[r2SCAN+rVV10] orthorhombic antimony selenoiodide [Pnma], (103) slab: surface energy = 0.3 J/m2
[r²SCAN] Sr2RuNbO6 [P21/c]: net magnetic moment = 0.1 μB/atom
[G0W0@r2SCAN (with r2SCAN's spin-orbit coupling added)] rhombohedral HgOTl2 [R3m]: calculated least direct gap by G0W0 with spin-orbit coupling = 1.20 eV, calculated excess of the least direct gap over the band gap by G0W0 with spin-orbit coupling = 0.10 eV
[HSE] tetragonal CdGeIn2N4 [I-42m]: calculated band gap = 1.1 eV
[vdW-DF3-opt2] rhombohedral CdHgTe2 [R3m]: density = 6.68 g/cm³, energy above competing phases = 3 meV/atom, states at Fermi level = 0.00 per eV per atom
[r²SCAN] hexagonal C2PTi3 [P63/mmc], (10-12) slab: surface energy = 2.2 J/m2
[r2SCAN+rVV10] tetragonal Ag2GeTe4Zn [I-4], (123) slab (remark: may be polar): surface energy = 0.5 J/m2
[strained cells' levels (r2SCAN, without spin-orbit coupling)] tetragonal BeCd4Se5 [I-4]: holes' deformation potential = 1.5 eV